DFT results

1. Ce4Si3S12 (space group R3c): DFT-r2SCAN ΔH_f -1.7 eV per atom
2. C10H8N6O7 (space group P-1): r2SCAN+rVV10 ΔH_f -0.2 eV per atom
3. BaMg4Ag2 (space group R-3m): DFT-r2SCAN ΔH_f -0.1 eV per atom
4. Ta2Nb3Mo4 (space group P-3m1): DFT-r2SCAN ΔH_f -0.2 eV per atom
5. Ca2FeVO6 (space group P21/c): r2SCAN+U ΔH_f -2.7 eV per atom
6. Cs4B9S9 (space group P-1): DFT-r2SCAN ΔH_f -0.9 eV per atom
7. FePaV2O8 (space group Cm): r2SCAN+U ΔH_f -2.6 eV per atom
8. C6H4CuN4O2 (space group P21/c): r2SCAN+rVV10 ΔH_f -0.1 eV per atom
9. Pb4SnPoS4 (space group R3m): r2SCAN+rVV10 ΔH_f -0.5 eV per atom
10. Rb7NbAs4 (space group Pmn21): r2SCAN+rVV10 ΔH_f -0.6 eV per atom
11. Ca2SiSe4 (space group P21/m): r2SCAN+rVV10 ΔH_f -1.5 eV per atom
12. RbSi (space group P-43n): DFT-r2SCAN ΔH_f -0.1 eV per atom